formula  symmetry  system  theory  result
ZrWTe8  P422  (100) surface, 6.5 Å film  revPBE  electronic DOS in a window of about ±0.2 eV centered on the Fermi energy 0.763 states/eV per atom
orthorhombic Nb1 Si6 V2  C222, orthorhombic  (001) surface, 19.3 Å film  PBE  electronic DOS in a window of about ±0.2 eV centered on the Fermi energy 0.610 states/eV per atom
Ni2GeSi  -  (010) film, about 12 Å thick (on the ordered crystal's own axes), with Ta for the outermost Ge  LDA  electronic DOS in a window of about ±0.2 eV centered on the Fermi energy 0.624 states/eV per atom
tetragonal As2 Cs1 Fe2  I4/mmm, tetragonal  (101) surface, 7.2 Å film  PBEsol  electronic DOS in a window of about ±0.2 eV centered on the Fermi energy 0.842 states/eV per atom; spin polarization near E_F -48.09 %; largest atomic spin magnetic moment 2.164 Bohr magnetons